DFT results

Si–Si bond-breaking reaction between water and Si(GeH3)2(OH)-SiH3 (a cluster representing SiGe) under aqueous conditions, direct pathway with no adduct intermediate, in pure water, 3 extra water molecules treated explicitly by ωB97M-V/SMD//B3LYP-D4 (remark: this method missed its lab check) => gas-phase electronic contribution to the activation free energy at 25 °C 139.6 kJ mol⁻¹, contribution of implicit solvation to the free energy of activation at 25 °C -77.4 kJ mol⁻¹, contribution of the zero-point energy change to the free energy of activation at 25 °C 0.6 kJ mol⁻¹, ΔH_therm contribution to ΔG‡(25 °C) -0.5 kJ mol⁻¹, −TΔ‡S (25 °C) 42.5 kJ mol⁻¹
silicon nitride wet-etch step in which H2O cleaves the Si-N bond of the model cluster Si(NH2)F2-N(SiH3)2 in aqueous solution, +3 explicit H2O, pure H2O, associative by ωB97M-V/SMD//B3LYP-D4 (remark: this method missed its lab check; probably overstates the barrier, as another protonated group would leave first; ωB97M-V's Si-N barriers are far below those from measured etch rates) => gas-phase electronic contribution to the activation free energy at 25 °C 57.4 kJ mol⁻¹, contribution of implicit solvation to the free energy of activation at 25 °C -4.2 kJ mol⁻¹, contribution of the zero-point energy change to the free energy of activation at 25 °C -10.4 kJ mol⁻¹, ΔH_therm contribution to ΔG‡(25 °C) -6.5 kJ mol⁻¹, −TΔ‡S (25 °C) 15.0 kJ mol⁻¹
aqueous cleavage of the Sb-O bond of Sb(OH)2-OSb(OH)2 (a cluster model of the native oxide of a III-V compound of Sb) by H3PO4, extra explicit waters: 3, etchant: 1 M, mechanism: associative by ωB97M-V/SMD//B3LYP-D4 (remark: this method missed its lab check) => gas-phase electronic contribution to the activation free energy at 25 °C -104.7 kJ mol⁻¹, contribution of implicit solvation to the free energy of activation at 25 °C 61.6 kJ mol⁻¹, contribution of the zero-point energy change to the free energy of activation at 25 °C 3.4 kJ mol⁻¹, ΔH_therm contribution to ΔG‡(25 °C) -5.0 kJ mol⁻¹, −TΔ‡S (25 °C) 69.4 kJ mol⁻¹
Hf(OH)3–OHf(OH)3 + H2O (aqueous Hf–O cleavage, HfO2 cluster model), model with 3 extra explicit waters, bond hydrolysis in pure water by ωB97M-V/SMD//B3LYP-D4 (remark: this method missed its lab check; the metal has fewer neighbors than in many solids, so may react far more easily than its film; the metal may hold too few waters; ωB97M-V's barriers on metals are below measured ones; forms with a further bridge, which can be much lower, were left out) => gas-phase electronic contribution to the activation free energy at 25 °C 36.5 kJ mol⁻¹, contribution of implicit solvation to the free energy of activation at 25 °C 23.4 kJ mol⁻¹, contribution of the zero-point energy change to the free energy of activation at 25 °C 1.9 kJ mol⁻¹, ΔH_therm contribution to ΔG‡(25 °C) -3.8 kJ mol⁻¹, −TΔ‡S (25 °C) 7.9 kJ mol⁻¹
Ti–O bond cleavage in Ti(OH)3-OTi(OH)3 (a cluster model of TiO2) by HCl in aqueous solution, 3 additional explicit water molecules, 1 M preassociated etchant, incoming ligand binds to the metal first by ωB97M-V/SMD//B3LYP-D4 (remark: this method missed its lab check; the metal has fewer neighbors than in many solids, so may react far more easily than its film; the metal may hold too few waters; ωB97M-V's barriers on metals are below measured ones; forms with a further bridge, which can be much lower, were left out) => gas-phase electronic contribution to the activation free energy at 25 °C 42.9 kJ mol⁻¹, contribution of implicit solvation to the free energy of activation at 25 °C 19.0 kJ mol⁻¹, contribution of the zero-point energy change to the free energy of activation at 25 °C -8.3 kJ mol⁻¹, ΔH_therm contribution to ΔG‡(25 °C) 0.7 kJ mol⁻¹, −TΔ‡S (25 °C) -2.5 kJ mol⁻¹
the aqueous cleavage of the Si-O bond of Si(OH)2F-OSi(OH)3 (a cluster model of SiO2) by OH⁻ with N(CH3)4⁺, 3 further explicit waters, etchant at 1 mol/L, its parts already together, associative path by ωB97M-V/SMD//B3LYP-D4 (remark: this method missed its lab check) => gas-phase electronic contribution to the activation free energy at 25 °C 41.3 kJ mol⁻¹, contribution of implicit solvation to the free energy of activation at 25 °C -3.3 kJ mol⁻¹, contribution of the zero-point energy change to the free energy of activation at 25 °C 2.3 kJ mol⁻¹, ΔH_therm contribution to ΔG‡(25 °C) -3.0 kJ mol⁻¹, −TΔ‡S (25 °C) 5.9 kJ mol⁻¹
Si-O bond-breaking step in the wet etch of Si(CH3)3-OSiH3 (cluster model of an organosilicate low-k dielectric) by aqueous OH⁻ with N(CH3)4⁺, explicit solvation by 3 extra waters, 1 molar etchant in preassociated form, associative channel by ωB97M-V/SMD//B3LYP-D4 (remark: this method missed its lab check) => gas-phase electronic contribution to the activation free energy at 25 °C -26.3 kJ mol⁻¹, contribution of implicit solvation to the free energy of activation at 25 °C 30.2 kJ mol⁻¹, contribution of the zero-point energy change to the free energy of activation at 25 °C 9.4 kJ mol⁻¹, ΔH_therm contribution to ΔG‡(25 °C) -1.2 kJ mol⁻¹, −TΔ‡S (25 °C) 56.3 kJ mol⁻¹
aqueous cleavage of the As-O bond of As(OH)2-OAs(OH)2 (a cluster model of the native oxide of a III-V compound of As) by H2O2 (keeping its O-O bond), 3 more waters included explicitly, 1 mol dm⁻³ etchant, proceeds directly with no adduct by ωB97M-V/SMD//B3LYP-D4 (remark: this method missed its lab check; a lower path may exist) => gas-phase electronic contribution to the activation free energy at 25 °C 2.5 kJ mol⁻¹, contribution of implicit solvation to the free energy of activation at 25 °C 41.5 kJ mol⁻¹, contribution of the zero-point energy change to the free energy of activation at 25 °C -6.5 kJ mol⁻¹, ΔH_therm contribution to ΔG‡(25 °C) 0.5 kJ mol⁻¹, −TΔ‡S (25 °C) 50.5 kJ mol⁻¹
Ge-Ge oxidation step for SiGe in aqueous H2O2 (cluster model: GeH(GeH3)(SiH3)-GeH3), concerted oxidation with 3 additional explicit waters, etchant concentration 1 mol L⁻¹ by ωB97M-V/SMD//B3LYP-D4 (remark: this method missed its lab check; B3LYP-D4 and ωB97M-V disagree, so the saddle may be misplaced; probably too high, as this functional overestimates saddles with a long O-O bond; ωB97M-V's barriers for Ge and SiGe are far above those from measured etch rates) => gas-phase electronic contribution to the activation free energy at 25 °C 81.8 kJ mol⁻¹, contribution of implicit solvation to the free energy of activation at 25 °C 49.5 kJ mol⁻¹, contribution of the zero-point energy change to the free energy of activation at 25 °C -1.9 kJ mol⁻¹, ΔH_therm contribution to ΔG‡(25 °C) 0.6 kJ mol⁻¹, −TΔ‡S (25 °C) 53.0 kJ mol⁻¹
oxidation of the Si-Si bond in the silicon cluster model Si(OH)3-SiH3 by H2O2 in aqueous solution, 6 more waters included explicitly, 1 mol dm⁻³ etchant, oxidation proceeds stepwise by ωB97M-V/SMD//B3LYP-D4 (remark: this method missed its lab check) => gas-phase electronic contribution to the activation free energy at 25 °C -6.5 kJ mol⁻¹, contribution of implicit solvation to the free energy of activation at 25 °C 36.8 kJ mol⁻¹, contribution of the zero-point energy change to the free energy of activation at 25 °C 5.4 kJ mol⁻¹, ΔH_therm contribution to ΔG‡(25 °C) -4.5 kJ mol⁻¹, −TΔ‡S (25 °C) 63.3 kJ mol⁻¹
wet-etch step in which aqueous H3PO4 breaks the Si-O bond of SiH2(OH)-OSiH3 (a cluster representing HSQ), extra explicit waters: 3, etchant: 1 M, mechanism: associative by ωB97M-V/SMD//B3LYP-D4 (remark: this method missed its lab check) => gas-phase electronic contribution to the activation free energy at 25 °C -100.0 kJ mol⁻¹, contribution of implicit solvation to the free energy of activation at 25 °C 89.9 kJ mol⁻¹, contribution of the zero-point energy change to the free energy of activation at 25 °C 13.6 kJ mol⁻¹, ΔH_therm contribution to ΔG‡(25 °C) -5.0 kJ mol⁻¹, −TΔ‡S (25 °C) 65.1 kJ mol⁻¹
oxidation of the Ge-Si bond in the SiGe cluster model Ge(SiH3)2F-SiH3 by aqueous peracetic acid, 3 more waters included explicitly, 1 mol dm⁻³ etchant, oxidation proceeds stepwise by ωB97M-V/SMD//B3LYP-D4 (remark: this method missed its lab check; ωB97M-V's barriers for Ge and SiGe are far above those from measured etch rates) => gas-phase electronic contribution to the activation free energy at 25 °C 17.0 kJ mol⁻¹, contribution of implicit solvation to the free energy of activation at 25 °C 8.5 kJ mol⁻¹, contribution of the zero-point energy change to the free energy of activation at 25 °C 3.1 kJ mol⁻¹, ΔH_therm contribution to ΔG‡(25 °C) -1.9 kJ mol⁻¹, −TΔ‡S (25 °C) 58.1 kJ mol⁻¹
the aqueous cleavage of the As-O bond of As(OH)2-OAs(OH)2 (a cluster model of the native oxide of a III-V compound of As) by H3PO4, 3 further explicit waters, etchant at 1 mol/L, direct path with no adduct by ωB97M-V/SMD//B3LYP-D4 (remark: this method missed its lab check) => gas-phase electronic contribution to the activation free energy at 25 °C -50.9 kJ mol⁻¹, contribution of implicit solvation to the free energy of activation at 25 °C 58.5 kJ mol⁻¹, contribution of the zero-point energy change to the free energy of activation at 25 °C 1.4 kJ mol⁻¹, ΔH_therm contribution to ΔG‡(25 °C) 4.0 kJ mol⁻¹, −TΔ‡S (25 °C) 46.5 kJ mol⁻¹
the aqueous cleavage of the Si-Si bond of Si(OH)2-Si on an edge of a ten-atom cage cut from silicon and capped with H, as on a (100) face (a cluster model of silicon) by HF, 3 further explicit waters, etchant at 1 mol/L, associative path by ωB97M-V/SMD//B3LYP-D4 (remark: this method missed its lab check; the vibrations don't confirm a saddle) => gas-phase electronic contribution to the activation free energy at 25 °C 53.1 kJ mol⁻¹, contribution of implicit solvation to the free energy of activation at 25 °C -58.6 kJ mol⁻¹, contribution of the zero-point energy change to the free energy of activation at 25 °C 8.3 kJ mol⁻¹, ΔH_therm contribution to ΔG‡(25 °C) -1.7 kJ mol⁻¹, −TΔ‡S (25 °C) 56.5 kJ mol⁻¹
Si–Si scission by HF2⁻(aq) at SiF2-Si in a Si(100) cluster model (edge site, H-terminated Si10 cage), extra explicit waters: 3, etchant: 1 M, mechanism: associative by ωB97M-V/SMD//B3LYP-D4 (remark: this method missed its lab check; rough, as its top isn't a saddle) => gas-phase electronic contribution to the activation free energy at 25 °C 12.9 kJ mol⁻¹, contribution of implicit solvation to the free energy of activation at 25 °C 35.1 kJ mol⁻¹, contribution of the zero-point energy change to the free energy of activation at 25 °C -5.5 kJ mol⁻¹, ΔH_therm contribution to ΔG‡(25 °C) 0.3 kJ mol⁻¹, −TΔ‡S (25 °C) -3.1 kJ mol⁻¹
the aqueous cleavage of the Zr-O bond of Zr(OH)3-OZr(OH)3 (a cluster model of ZrO2) by H3PO4, 3 further explicit waters, etchant at 1 mol/L, a path on which the metal first binds the new group by ωB97M-V/SMD//B3LYP-D4 (remark: this method missed its lab check; the metal has fewer neighbors than in many solids, so may react far more easily than its film; the metal may hold too few waters; ωB97M-V's barriers on metals are below measured ones; forms with a further bridge, which can be much lower, were left out) => gas-phase electronic contribution to the activation free energy at 25 °C 3.6 kJ mol⁻¹, contribution of implicit solvation to the free energy of activation at 25 °C 61.3 kJ mol⁻¹, contribution of the zero-point energy change to the free energy of activation at 25 °C 0.7 kJ mol⁻¹, ΔH_therm contribution to ΔG‡(25 °C) -9.8 kJ mol⁻¹, −TΔ‡S (25 °C) 19.6 kJ mol⁻¹
aqueous-phase Si–C scission by HF in the Si(OH)3-CH2SiH3 cluster model of SiC or SiCO, 1 further explicit water, etchant at 1 mol/L, dissociative path by ωB97M-V/SMD//B3LYP-D4 (remark: this method missed its lab check) => gas-phase electronic contribution to the activation free energy at 25 °C 97.4 kJ mol⁻¹, contribution of implicit solvation to the free energy of activation at 25 °C 18.6 kJ mol⁻¹, contribution of the zero-point energy change to the free energy of activation at 25 °C 3.6 kJ mol⁻¹, ΔH_therm contribution to ΔG‡(25 °C) -2.1 kJ mol⁻¹, −TΔ‡S (25 °C) 47.0 kJ mol⁻¹
reaction in water in which HF, acting with acetic acid, cleaves the Si–O bond of a Si(OSiH3)2(OH)-OSiH3 cluster used to model SiO2, explicit solvation by 3 extra waters, 1 molar etchant in preassociated form, associative channel by ωB97M-V/SMD//B3LYP-D4 (remark: this method missed its lab check) => gas-phase electronic contribution to the activation free energy at 25 °C -25.5 kJ mol⁻¹, contribution of implicit solvation to the free energy of activation at 25 °C -2.5 kJ mol⁻¹, contribution of the zero-point energy change to the free energy of activation at 25 °C 12.9 kJ mol⁻¹, ΔH_therm contribution to ΔG‡(25 °C) -4.8 kJ mol⁻¹, −TΔ‡S (25 °C) 69.9 kJ mol⁻¹
the aqueous cleavage of the Si-O bond of Si(OSiH3)2F-OSiH3 (a cluster model of SiO2) by HF2⁻ with NH4⁺, 3 further explicit waters, etchant at 1 mol/L, its parts already together, associative path by ωB97M-V/SMD//B3LYP-D4 (remark: this method missed its lab check) => gas-phase electronic contribution to the activation free energy at 25 °C -9.0 kJ mol⁻¹, contribution of implicit solvation to the free energy of activation at 25 °C -12.6 kJ mol⁻¹, contribution of the zero-point energy change to the free energy of activation at 25 °C 13.3 kJ mol⁻¹, ΔH_therm contribution to ΔG‡(25 °C) -2.9 kJ mol⁻¹, −TΔ‡S (25 °C) 65.0 kJ mol⁻¹
the aqueous cleavage of the Si-O bond of SiF3-OSi(OH)3 (a cluster model of SiO2) by H2SO4, 3 further explicit waters, etchant at 1 mol/L, its parts already together, associative path by ωB97M-V/SMD//B3LYP-D4 (remark: this method missed its lab check) => gas-phase electronic contribution to the activation free energy at 25 °C 16.4 kJ mol⁻¹, contribution of implicit solvation to the free energy of activation at 25 °C -36.3 kJ mol⁻¹, contribution of the zero-point energy change to the free energy of activation at 25 °C 13.8 kJ mol⁻¹, ΔH_therm contribution to ΔG‡(25 °C) -3.8 kJ mol⁻¹, −TΔ‡S (25 °C) 68.1 kJ mol⁻¹
the aqueous cleavage of the Si-N bond of Si(OH)3-NHSiH3 (a cluster model of silicon nitride) by F⁻ with NH4⁺, 3 further explicit waters, etchant at 1 mol/L, its parts already together, associative path by ωB97M-V/SMD//B3LYP-D4 (remark: this method missed its lab check; ωB97M-V's Si-N barriers are far below those from measured etch rates) => gas-phase electronic contribution to the activation free energy at 25 °C -80.1 kJ mol⁻¹, contribution of implicit solvation to the free energy of activation at 25 °C 54.5 kJ mol⁻¹, contribution of the zero-point energy change to the free energy of activation at 25 °C 6.2 kJ mol⁻¹, ΔH_therm contribution to ΔG‡(25 °C) -3.1 kJ mol⁻¹, −TΔ‡S (25 °C) 61.0 kJ mol⁻¹
aqueous cleavage of the Ga-O bond of Ga(OH)2(H2O)-OIn(OH)2(H2O) (a cluster model of an oxide of In, Ga, Zn or Sn, such as IGZO or ITO) by HF2⁻, 3 additional explicit waters, etchant concentration 1 mol/L, via initial coordination of the entering group to the metal by ωB97M-V/SMD//B3LYP-D4 (remark: this method missed its lab check; rough, as its top isn't a saddle; the metal has fewer neighbors than in many solids, so may react far more easily than its film; the metal may hold too few waters; ωB97M-V's barriers on metals are below measured ones; forms with a further bridge, which can be much lower, were left out) => gas-phase electronic contribution to the activation free energy at 25 °C -2.2 kJ mol⁻¹, contribution of implicit solvation to the free energy of activation at 25 °C 31.5 kJ mol⁻¹, contribution of the zero-point energy change to the free energy of activation at 25 °C -5.6 kJ mol⁻¹, ΔH_therm contribution to ΔG‡(25 °C) 0.7 kJ mol⁻¹, −TΔ‡S (25 °C) -4.2 kJ mol⁻¹
Ti–O bond cleavage in Ti(OH)3-OTi(OH)3 (a cluster model of TiO2) by HF together with H3O⁺ in aqueous solution, 3 additional explicit water molecules, 1 M preassociated etchant, incoming ligand binds to the metal first by ωB97M-V/SMD//B3LYP-D4 (remark: this method missed its lab check; the metal has fewer neighbors than in many solids, so may react far more easily than its film; the metal may hold too few waters; ωB97M-V's barriers on metals are below measured ones; forms with a further bridge, which can be much lower, were left out) => gas-phase electronic contribution to the activation free energy at 25 °C 74.1 kJ mol⁻¹, contribution of implicit solvation to the free energy of activation at 25 °C -15.6 kJ mol⁻¹, contribution of the zero-point energy change to the free energy of activation at 25 °C -7.1 kJ mol⁻¹, ΔH_therm contribution to ΔG‡(25 °C) -1.8 kJ mol⁻¹, −TΔ‡S (25 °C) 3.3 kJ mol⁻¹
aqueous cleavage of the Si-O bond of Si(CH3)2(OSi(CH3)3)-OSi(CH3)3 by acid hydrolysis with H3O⁺, 3 more waters included explicitly, 1 mol dm⁻³ etchant, proceeds directly with no adduct by ωB97M-V/SMD//B3LYP-D4 (remark: this method missed its lab check; the vibrations don't confirm a saddle; probably too high, as the hydronium must stay beside the bond) => gas-phase electronic contribution to the activation free energy at 25 °C -32.4 kJ mol⁻¹, contribution of implicit solvation to the free energy of activation at 25 °C 53.7 kJ mol⁻¹, contribution of the zero-point energy change to the free energy of activation at 25 °C 8.8 kJ mol⁻¹, ΔH_therm contribution to ΔG‡(25 °C) -1.6 kJ mol⁻¹, −TΔ‡S (25 °C) 59.1 kJ mol⁻¹